DFT results

Task: estimate the DFT (LDA) result for AlPS2Te2 (C2) (remark: doubtful: it includes the strain energy of another functional's geometry).
Answer: E_f -0.28 eV/atom

Q: What does SevenNet-l3i5+D3(BJ) (machine-learned potential) give for ScYF6 (P-3m1, No. 164)?
A: The B0 is 95 GPa.